Simulation summary

Compound & Method & Remark & Result \\
\hline
single adatom of Co on Ta(110) with one quarter of its top-layer sites taken by Zr & transition-state theory on r²SCAN+rVV10 & not checked against measurements; functionals disagree on its spin; the slab's magnetism may be an artefact; the added element's arrangement is assumed & site-to-site jump frequency per path along the easiest direction at 25 °C 3.2e-05 s⁻¹; site-to-site jump frequency per path along the easiest direction at 100 °C 0.088 s⁻¹; site-to-site jump frequency per path along the easiest direction at 250 °C 730 s⁻¹; site-to-site jump frequency per path along the easiest direction at 400 °C 110000 s⁻¹ \\
lone Al ad-atom on Nb(110) & transition-state theory on PBEsol with r²SCAN+rVV10's prefactor & the same calculation in r2SCAN+rVV10 missed its lab check on barriers & site-to-site jump frequency per path along the easiest direction at 25 °C 3.3e+07 s⁻¹; site-to-site jump frequency per path along the easiest direction at 100 °C 3.5e+08 s⁻¹; site-to-site jump frequency per path along the easiest direction at 250 °C 5e+09 s⁻¹; site-to-site jump frequency per path along the easiest direction at 400 °C 2.2e+10 s⁻¹ \\
a single In adatom on Cu(100) & transition-state theory on r²SCAN+rVV10 & this method missed its lab check on barriers & site-to-site jump frequency per path along the easiest direction at 25 °C 4.7e+07 s⁻¹; site-to-site jump frequency per path along the easiest direction at 100 °C 4e+08 s⁻¹; site-to-site jump frequency per path along the easiest direction at 250 °C 4.7e+09 s⁻¹; site-to-site jump frequency per path along the easiest direction at 400 °C 1.8e+10 s⁻¹ \\
lone Ga ad-atom on Zn(0001) & transition-state theory on r²SCAN+rVV10 & this method missed its lab check on barriers; only a scale, as the barrier is under 3 kT & site-to-site jump frequency per path along the easiest direction at 25 °C 5.8e+11 s⁻¹; site-to-site jump frequency per path along the easiest direction at 100 °C 6.8e+11 s⁻¹; site-to-site jump frequency per path along the easiest direction at 250 °C 8.1e+11 s⁻¹; site-to-site jump frequency per path along the easiest direction at 400 °C 8.9e+11 s⁻¹ \\
lone Mg ad-atom on Ti(0001) & transition-state theory on PBEsol & the same calculation in r2SCAN+rVV10 missed its lab check on barriers; the program warned about an electronic state; only a scale, as the barrier is under 3 kT & site-to-site jump frequency per path along the easiest direction at 25 °C 2.5e+11 s⁻¹; site-to-site jump frequency per path along the easiest direction at 100 °C 3.1e+11 s⁻¹; site-to-site jump frequency per path along the easiest direction at 250 °C 4.1e+11 s⁻¹; site-to-site jump frequency per path along the easiest direction at 400 °C 4.8e+11 s⁻¹ \\
a single Cr adatom on monolayer MoTe2 & transition-state theory on HSE06//r²SCAN+rVV10 with r²SCAN+rVV10's prefactor & the same calculation in r2SCAN+rVV10 missed its lab check on barriers & site-to-site jump frequency per path along the easiest direction at 25 °C 4.2e+09 s⁻¹; site-to-site jump frequency per path along the easiest direction at 100 °C 1.7e+10 s⁻¹; site-to-site jump frequency per path along the easiest direction at 250 °C 8.5e+10 s⁻¹; site-to-site jump frequency per path along the easiest direction at 400 °C 2.1e+11 s⁻¹ \\
a single Ga adatom on Si(111), with one Cl on each top Si atom & transition-state theory on r²SCAN+rVV10 & this method missed its lab check on barriers; may depend on the cell and k-mesh; only a scale, as the barrier is under 3 kT & site-to-site jump frequency per path along the easiest direction at 400 °C 1.4e+11 s⁻¹ \\
lone Pb ad-atom on Ru(0001) & transition-state theory on PBEsol with r²SCAN+rVV10's prefactor & the same calculation in r2SCAN+rVV10 missed its lab check on barriers; only a scale, as the barrier is under 3 kT & site-to-site jump frequency per path along the easiest direction at 25 °C 1.1e+11 s⁻¹; site-to-site jump frequency per path along the easiest direction at 100 °C 1.6e+11 s⁻¹; site-to-site jump frequency per path along the easiest direction at 250 °C 2.5e+11 s⁻¹; site-to-site jump frequency per path along the easiest direction at 400 °C 3.2e+11 s⁻¹ \\
a single Ti adatom on Ir(110) & transition-state theory on RPBE with PBEsol's prefactor & the same calculation in r2SCAN+rVV10 missed its lab check on barriers & site-to-site jump frequency per path along the easiest direction at 25 °C 750000 s⁻¹; site-to-site jump frequency per path along the easiest direction at 100 °C 1.5e+07 s⁻¹; site-to-site jump frequency per path along the easiest direction at 250 °C 4.5e+08 s⁻¹; site-to-site jump frequency per path along the easiest direction at 400 °C 3e+09 s⁻¹ \\
lone P ad-atom on Al(100) & transition-state theory on PBEsol with r²SCAN+rVV10's prefactor & the same calculation in r2SCAN+rVV10 missed its lab check on barriers & site-to-site jump frequency per path along the easiest direction at 25 °C 0.00093 s⁻¹; site-to-site jump frequency per path along the easiest direction at 100 °C 1.3 s⁻¹; site-to-site jump frequency per path along the easiest direction at 250 °C 4800 s⁻¹; site-to-site jump frequency per path along the easiest direction at 400 °C 450000 s⁻¹ \\
lone Cu ad-atom on Pt(100) & transition-state theory on RPBE with r²SCAN+rVV10's prefactor & the same calculation in r2SCAN+rVV10 missed its lab check on barriers & site-to-site jump frequency per path along the easiest direction at 25 °C 17 s⁻¹; site-to-site jump frequency per path along the easiest direction at 100 °C 3200 s⁻¹; site-to-site jump frequency per path along the easiest direction at 250 °C 1.3e+06 s⁻¹; site-to-site jump frequency per path along the easiest direction at 400 °C 3.6e+07 s⁻¹ \\
a single Pd adatom on Au(111) & transition-state theory on PBEsol with r²SCAN+rVV10's prefactor & the same calculation in r2SCAN+rVV10 missed its lab check on barriers & site-to-site jump frequency per path along the easiest direction at 25 °C 1.1e+10 s⁻¹; site-to-site jump frequency per path along the easiest direction at 100 °C 3.3e+10 s⁻¹; site-to-site jump frequency per path along the easiest direction at 250 °C 1.1e+11 s⁻¹ \\
atomic Ag on a single ZrS$_{2}$ sheet (1T polytype, isolated adatom) & transition-state theory on HSE06//r²SCAN+rVV10 with r²SCAN+rVV10's prefactor & the same calculation in r2SCAN+rVV10 missed its lab check on barriers; the program warned about an electronic state; may depend on the cell and k-mesh; only a scale, as the barrier is under 3 kT & site-to-site jump frequency per path along the easiest direction at 250 °C 2.1e+11 s⁻¹; site-to-site jump frequency per path along the easiest direction at 400 °C 3.5e+11 s⁻¹ \\
Au monomer on monolayer WS$_{2}$ & transition-state theory on HSE06//r²SCAN+rVV10 & the same calculation in r2SCAN+rVV10 missed its lab check on barriers; the prefactor is assumed, and may be tenfold off & site-to-site jump frequency per path along the easiest direction at 25 °C 2.5e+11 s⁻¹ \\
isolated Co adatom on a pseudomorphic Ru monolayer on Mo(110) & transition-state theory on RPBE & not checked against measurements; the adatom is partly embedded, or the surface buckles under it; probably depends on the cell's size; the added element's arrangement is assumed; the prefactor is assumed, and may be tenfold off & site-to-site jump frequency per path along the easiest direction at 25 °C 200000 s⁻¹; site-to-site jump frequency per path along the easiest direction at 100 °C 8.1e+06 s⁻¹; site-to-site jump frequency per path along the easiest direction at 250 °C 5.9e+08 s⁻¹; site-to-site jump frequency per path along the easiest direction at 400 °C 6.8e+09 s⁻¹ \\
lone Al ad-atom on Fe(100) & transition-state theory on r²SCAN+rVV10 with RPBE's prefactor & this method missed its lab check on barriers & site-to-site jump frequency per path along the easiest direction at 25 °C 0.0011 s⁻¹; site-to-site jump frequency per path along the easiest direction at 100 °C 1.5 s⁻¹; site-to-site jump frequency per path along the easiest direction at 250 °C 6100 s⁻¹; site-to-site jump frequency per path along the easiest direction at 400 °C 600000 s⁻¹ \\
single Zn adatom on clean RuAl(110) & transition-state theory on RPBE with rev-vdW-DF2's prefactor & the same calculation in r2SCAN+rVV10 missed its lab check on barriers & site-to-site jump frequency per path along the easiest direction at 25 °C 6.3e+08 s⁻¹; site-to-site jump frequency per path along the easiest direction at 100 °C 3.8e+09 s⁻¹; site-to-site jump frequency per path along the easiest direction at 250 °C 3e+10 s⁻¹; site-to-site jump frequency per path along the easiest direction at 400 °C 9.5e+10 s⁻¹ \\
Ru₁ on 1.5% biaxially strained (tensile) monolayer WSe$_{2}$ & transition-state theory on r²SCAN+rVV10 & this method missed its lab check on barriers & site-to-site jump frequency per path along the easiest direction at 25 °C 0.00011 s⁻¹; site-to-site jump frequency per path along the easiest direction at 100 °C 0.31 s⁻¹; site-to-site jump frequency per path along the easiest direction at 250 °C 2700 s⁻¹; site-to-site jump frequency per path along the easiest direction at 400 °C 410000 s⁻¹ \\
atomic Ir on a single SnS$_{2}$ sheet (1T polytype, isolated adatom) & transition-state theory on rev-vdW-DF2 & the same calculation in r2SCAN+rVV10 missed its lab check on barriers; the prefactor is assumed, and may be tenfold off & site-to-site jump frequency per path along the easiest direction at 25 °C 1.4e-24 s⁻¹; site-to-site jump frequency per path along the easiest direction at 100 °C 4.1e-17 s⁻¹; site-to-site jump frequency per path along the easiest direction at 250 °C 1.4e-08 s⁻¹; site-to-site jump frequency per path along the easiest direction at 400 °C 0.00082 s⁻¹ \\
a single Ti adatom on Rh(111) & transition-state theory on PBEsol & the same calculation in r2SCAN+rVV10 missed its lab check on barriers & site-to-site jump frequency per path along the easiest direction at 25 °C 1.5e+07 s⁻¹; site-to-site jump frequency per path along the easiest direction at 100 °C 1.8e+08 s⁻¹; site-to-site jump frequency per path along the easiest direction at 250 °C 2.9e+09 s⁻¹; site-to-site jump frequency per path along the easiest direction at 400 °C 1.4e+10 s⁻¹ \\
a single F adatom on monolayer 1T-HfS2 & transition-state theory on HSE06//r²SCAN+rVV10 with r²SCAN+rVV10's prefactor & the same calculation in r2SCAN+rVV10 missed its lab check on barriers; the program warned about an electronic state; may depend on the cell and k-mesh & site-to-site jump frequency per path along the easiest direction at 25 °C 0.016 s⁻¹; site-to-site jump frequency per path along the easiest direction at 100 °C 13 s⁻¹; site-to-site jump frequency per path along the easiest direction at 250 °C 27000 s⁻¹; site-to-site jump frequency per path along the easiest direction at 400 °C 1.9e+06 s⁻¹ \\